At the r2SCAN with HSE06 band edges level, a germanium-for-zirconium substitution (Ge_Zr) in HfZrO₄ (Cmmm) (remark: such peaks were too low in GaN) shows an emission peak if radiative (hole capture at charge -2) of 2.27 eV.
At the r2SCAN with HSE06 band edges level, a chromium-for-zirconium substitution (Cr_Zr) in monoclinic ZrO₂ (P2₁/c) (remark: such peaks were too low in GaN; this method missed its lab check on levels) shows an emission peak if radiative (electron capture at charge 0) of 2.21 eV.